DFT results

a Si dangling bond (backed by three Si) near the interface of SiO2 on Si(001) (model 3), 0.9 Å into the Si from interface 2 / HSE06 (remark: one site in one model; one charge is only metastable; this method failed its lab check) / ε(+1/0) − E_VBM, Si: -0.12 eV